formula & space group & case & functional & remark & result \\
\hline
gas-phase reaction GaH2(vinyl) → GaH + C2H4 & - & - & transition-state theory on ωB97M-V//PBE0-D3(BJ) & not checked against measurements & log10 of the first-order rate coefficient at the high-pressure limit, in s⁻¹, at 200 °C -15.4; log10 of the first-order rate coefficient at the high-pressure limit, in s⁻¹, at 300 °C -10.4; log10 of the first-order rate coefficient at the high-pressure limit, in s⁻¹, at 400 °C -6.8 \\
zinc blende AlN with Ca on 8.33% of the cation sites and Ta on 4.17% of the cation sites & - & stress-free, one quasi-random Al42Ca4Ta2N48 cell & r2SCAN+rVV10 & not checked against measurements & cell parameter a 4.456 Å \\
W (110), bare & - & reaction HfCp(NMe2)3 → Hf(C5H5)(NMe2)2* + NMe2* (HfCp(NMe2)3 = (cyclopentadienyl)tris(dimethylamido)hafnium) at a full inhibitor layer of HCOOH (bound by HCOOH → CHO2* + ½ H2; 7.4 per nm²), less one molecule per cell,, 1.48 nm² supercell, gas pressure 10 Pa & transition-state theory on rev-vdW-DF2//r2SCAN+rVV10 & not checked against measurements; from a constrained structure, not a true saddle; the inhibitors move aside, over an unknown barrier; with estimated vibrations & log10(k/s⁻¹) from the adsorbed state at 250 °C -27.4 \\
isolated W adatom on Ir(111) under 3% biaxial compressive strain & - & - & r2SCAN+rVV10 & - & shortest adatom–Ir bond length at the global-minimum site 2.34 Å; z$_{ad}$ − z$_{top}$(clean) at the lowest-energy site 1.87 Å; atoms-in-molecules (AIM) charge at the lowest-energy site 0.85 e; size of the adatom's Hirshfeld spin moment at its lowest-energy binding site 0.00 Bohr magnetons; E(hcp) − E(fcc) -0.101 eV \\
beta-Ga2O3 & C2/m & C on O's site next to interstitial H, charge +3, at a 3-fold site of O, C1 but nearly Cs symmetry, local vibrational mode: the highest of 5, mainly a stretch of C-H & r2SCAN meta-GGA & - & harmonic frequency 3060 cm⁻¹; wavenumber ν̃ in the harmonic approximation for ²H on the defect's H site 2247 cm⁻¹; harmonic wavenumber ν̃ with the defect's carbon-12 atom replaced by carbon-13 3051 cm⁻¹ \\
atomic I adsorbed on Ni/Si-terminated NiSi(111) precovered with 2.6 Si per nm² & - & 1.16 nm² cell & r2SCAN+rVV10//rev-vdW-DF2 & the same calculation in rev-vdW-DF2 missed its lab check on clean surfaces & E$_{ads}$ (negative if bound) -2.56 eV; weakening of adsorption relative to the clean surface (positive if weaker) 0.35 eV \\
HfF4(100) & - & reaction HfH2* + F* + H2(g) → HfH3* + HF(g) at a top Hf atom (originally bonded to 6 F), 1.52 nm² cell & r2SCAN+rVV10 & not checked against measurements & ligand uptake energy (negative = exothermic) 2.26 eV \\
B in place of Si at the WSi$_2$(110) (tetragonal) / TaN(0001) (WC-type, Ta-terminated) coincidence interface & - & Γ = 1/0.71 atoms/nm², 4:9 interface supercell, twisted by 0.2°, TaN lattice strained 3.1% and 2.3% & DFT (PBEsol) & the same calculation in r2SCAN missed its lab check; an idealized interface, with no sites tried inside the TaN; the conductor would break within itself first & Rice-Wang change in work of separation per solute atom, solute on the WSi$_2$ fracture surface (negative if embrittling) 1.03 eV \\